Simulation summary

CdV2O6 [C2/m] was studied in r2SCAN, where its mean electron effective mass equals 4.60 electron masses.
Within r2SCAN, NaThCoH<sub>6</sub> [F-43m, #216] is found to have a mean electron effective mass of 0.76 electron masses.
Within r2SCAN+U+rVV10, CrI<sub>2</sub> (chromium diiodide) [Cmc2<sub>1</sub>, #36] is found to have a mean electron effective mass of 1.90 electron masses.
Within r2SCAN, ordered K<sub>0.5</sub>Na<sub>0.5</sub>BiTi<sub>2</sub>O<sub>6</sub> [Amm2, #38] is found to have a mean electron effective mass of 1.20 electron masses.
Within r2SCAN+rVV10, C<sub>15</sub>H<sub>18</sub>O<sub>7</sub> [P2<sub>1</sub>, #4] is found to have a mean electron effective mass of 25.00 electron masses.
LaBiO<sub>3</sub> [Pnma, #62] was studied in r2SCAN, where its mean electron effective mass equals 1.30 electron masses.
Within r2SCAN+U, Ca<sub>2</sub>CoSbO<sub>6</sub> [P2<sub>1</sub>/m, #11] is found to have a mean electron effective mass of 14.00 electron masses.
Within r2SCAN+rVV10, Li2HgSI2 [Cmc21] is found to have a mean electron effective mass of 0.79 electron masses.